Simulation summary

Q: What does DFT (r2SCAN) give for an O atom (bonded to 3 In and 1 Zn; 2.81 Å from the defect) at an O vacancy holding two H (charge 0; as two H on metals; the missing O was bonded to 3 In and 1 Zn; nearest metals In at 1.8 Å, Zn at 2.0 Å, In at 2.2 Å, In at 2.6 Å and Ga at 3.5 Å) in non-crystalline InGaZnO4 (remark: not checked against measurements; a learned potential made the glass; includes a lasting rearrangement of the glass; with the core hole its sign may differ)?
A: The O 1s binding energy shift without final-state effects, relative to the O average in the defect-free film is 0.19 eV and the O 1s binding energy shift without final-state effects, relative to the same atom in the absence of the defect is 0.07 eV.

Q: What does DFT (r2SCAN) give for an O atom (neighbours In at 2.07 Å (which has 4 O), In at 2.13 Å (5 O), In at 2.16 Å (5 O); 2.73 Å from the defect) at an O vacancy holding two H (charge 0; as two H on metals; the missing O was bonded to 4 In; nearest metals In at 2.0 Å, In at 2.1 Å, In at 2.9 Å, In at 3.2 Å and In at 3.6 Å) in non-crystalline In2O3 (remark: not checked against measurements; a learned potential made the glass; the structure isn't a minimum in HSE06; with the core hole its sign may differ)?
A: The O 1s binding energy shift without final-state effects, relative to the O average in the defect-free film is -0.32 eV and the O 1s binding energy shift without final-state effects, relative to the same atom in the absence of the defect is -0.77 eV.

Task: estimate the DFT (r2SCAN) result for an O atom (bonded to 2 In and 1 Ga; 3.42 Å from the defect) at an O vacancy (charge 0; the missing O was bonded to 2 In and 2 Ga; nearest metals Ga at 1.5 Å, Ga at 1.7 Å, In at 2.3 Å, In at 2.4 Å and Ga at 3.4 Å) in amorphous In-Ga-Zn oxide (In:Ga:Zn = 4:1:1) (remark: not checked against measurements; a learned potential made the glass; the structure isn't a minimum in HSE06; with the core hole its sign may differ).
Answer: O 1s binding energy shift without final-state effects, relative to the O average in the defect-free film -0.79 eV and O 1s binding energy shift without final-state effects, relative to the same atom in the absence of the defect 0.12 eV

Task: estimate the DFT (r2SCAN) result for an O atom (bonded to 4 In; 3.62 Å from the defect) at interstitial H (charge -1; as H on metal; nearest metals Zn at 1.8 Å, In at 1.8 Å, Zn at 3.0 Å, Ga at 3.0 Å and In at 3.0 Å) in amorphous InGaZnO_x (In/Ga/Zn molar ratio 2/1/2) (remark: not checked against measurements; a learned potential made the glass; usually not the lowest form at this charge; includes a lasting rearrangement of the glass; without the cell's charged background, about 0.2 eV higher per unit of positive charge; with the core hole its sign may differ).
Answer: O 1s binding energy shift without final-state effects, relative to the O average in the defect-free film -0.01 eV and O 1s binding energy shift without final-state effects, relative to the same atom in the absence of the defect -0.03 eV

Q: What does DFT (r2SCAN) give for an O atom (bonded to 3 In and 1 Zn; 3.23 Å from the defect) at interstitial H (charge -1; as H on metal; nearest metals In at 1.8 Å, Zn at 1.9 Å, In at 2.7 Å, Zn at 2.8 Å and Zn at 3.6 Å) in amorphous In-Ga-Zn oxide (In:Ga:Zn = 5:1:3) (remark: not checked against measurements; a learned potential made the glass; usually not the lowest form at this charge; without the cell's charged background, about 0.2 eV higher per unit of positive charge; with the core hole its sign may differ)?
A: The O 1s binding energy shift without final-state effects, relative to the O average in the defect-free film is -0.12 eV and the O 1s binding energy shift without final-state effects, relative to the same atom in the absence of the defect is -0.19 eV.

Task: estimate the DFT (r2SCAN) result for an O atom (bonded to 1 Ga and 3 Zn; 3.01 Å from the defect) at an O vacancy holding one H (charge -1; as H on metal; the missing O was bonded to 1 In, 1 Ga and 1 Zn; nearest metals Zn at 1.5 Å, Ga at 1.6 Å, In at 2.4 Å, Ga at 3.1 Å and Zn at 3.3 Å) in amorphous InGaZnO_x (In/Ga/Zn molar ratio 1/3/2) (remark: not checked against measurements; a learned potential made the glass; the structure isn't a minimum in HSE06; metals trap two of the electrons, and in HSE06 such forms are almost never as stable as charge +1; without the cell's charged background, about 0.2 eV higher per unit of positive charge; with the core hole its sign may differ).
Answer: O 1s binding energy shift without final-state effects, relative to the O average in the defect-free film 0.00 eV and O 1s binding energy shift without final-state effects, relative to the same atom in the absence of the defect -0.14 eV

Q: What does DFT (r2SCAN) give for an O atom (neighbours Ga at 1.83 Å (which has 4 O), Ga at 1.88 Å (4 O), Ga at 2.14 Å (5 O)) in amorphous ternary oxide containing indium and gallium in a mole ratio of 1 to 5 (defect-free, quenched sample 2) (remark: not checked against measurements; a learned potential made the glass)?
A: The O 1s binding energy shift without final-state effects, relative to the O average in the defect-free film is 0.09 eV.

Task: estimate the DFT (r2SCAN) result for an O atom (neighbours Zn at 2.04 Å (which has 4 O), Zn at 2.04 Å (5 O), In at 2.14 Å (6 O), In at 2.16 Å (6 O)) in amorphous ternary oxide containing indium and zinc in a mole ratio of 1 to 3 (defect-free, quenched sample 3) (remark: not checked against measurements; a learned potential made the glass).
Answer: O 1s binding energy shift without final-state effects, relative to the O average in the defect-free film -0.12 eV

Q: What does PBEsol on HSE06 geometries give for the model's only O atom bonded to one H and one Si in the amorphous SiO2 in a stack of SiO2 on Si(001) under 1.5% biaxial tension (remark: atoms' shifts narrowly missed their lab check; one small model of the interface)?
A: The initial-state O 1s BE shift vs. the mean BE inside a-SiO2 is -0.66 eV.

Task: estimate the DFT (r2SCAN) result for an O atom (bonded to 3 In and 1 Ga; 2.75 Å from the defect) at an O vacancy holding one H (charge -1; as H on metal; the missing O was bonded to 3 In and 1 Ga; nearest metals Ga at 1.3 Å, In at 1.7 Å, In at 2.6 Å, In at 2.6 Å and In at 3.7 Å) in amorphous ternary oxide containing indium and gallium in a mole ratio of 3 to 1 (remark: not checked against measurements; a learned potential made the glass; metals trap two of the electrons, and in HSE06 such forms are almost never as stable as charge +1; without the cell's charged background, about 0.2 eV higher per unit of positive charge; with the core hole its sign may differ).
Answer: O 1s binding energy shift without final-state effects, relative to the O average in the defect-free film 0.00 eV and O 1s binding energy shift without final-state effects, relative to the same atom in the absence of the defect -0.02 eV

Q: What does DFT (r2SCAN) give for an O atom (bonded to 1 Ga and 2 Zn; to 2 Ga and 1 Zn without the defect; 1.51 Å from the defect) at interstitial H (charge -1; as a hydroxyl; nearest metals Ga at 2.2 Å, Ga at 2.4 Å, Zn at 2.4 Å, Zn at 2.6 Å and Zn at 2.7 Å) in amorphous ternary oxide containing gallium and zinc in a mole ratio of 1 to 1 (remark: not checked against measurements; a learned potential made the glass; metals trap two of the electrons, and in HSE06 such forms are almost never as stable as charge +1; includes a lasting rearrangement of the glass; without the cell's charged background, about 0.2 eV higher per unit of positive charge; with the core hole its sign may differ)?
A: The O 1s binding energy shift without final-state effects, relative to the O average in the defect-free film is -0.96 eV and the O 1s binding energy shift without final-state effects, relative to the same atom in the absence of the defect is -0.79 eV.

Task: estimate the DFT (r2SCAN) result for an O atom (bonded to 2 Ga and 1 Zn; 3.89 Å from the defect) at an O vacancy holding two H (charge 0; as two H on metals; the missing O was bonded to 3 Ga; nearest metals Ga at 1.6 Å, Ga at 2.0 Å, Ga at 2.1 Å, Ga at 3.5 Å and Ga at 3.5 Å) in amorphous ternary oxide containing gallium and zinc in a mole ratio of 5 to 1 (remark: not checked against measurements; a learned potential made the glass; with the core hole its sign may differ).
Answer: O 1s binding energy shift without final-state effects, relative to the O average in the defect-free film -0.25 eV and O 1s binding energy shift without final-state effects, relative to the same atom in the absence of the defect -0.14 eV